When Ga interstitial near the amorphous HfO<sub>2</sub>/amorphous InGaZn<sub>4</sub>O<sub>7</sub> interface (6.8 Å into the amorphous InGaZn4O7 from interface 1, bonded to 5 O at charge +3) is calculated with TASK (remark: one site in one model; shallow levels aren't counted; includes a wider rearrangement of the stack; the defect moves or rebonds away from this site), the lowest-formation-energy charge state across the whole amorphous InGaZn<sub>4</sub>O<sub>7</sub> band gap is 3 e.
We ran HSE06 on substitutional silicon (Si_Al) near the interface in an amorphous Al<sub>2</sub>O<sub>3</sub>-on-InGaZn<sub>4</sub>O<sub>7</sub> stack, both layers amorphous (at a depth of 0.8 Å in amorphous Al<sub>2</sub>O<sub>3</sub> from interface 1, 4-fold coordinated by O) (remark: one site in one model; shallow levels aren't counted) and found that its lowest-formation-energy charge state across the whole amorphous InGaZn<sub>4</sub>O<sub>7</sub> band gap is 1 e.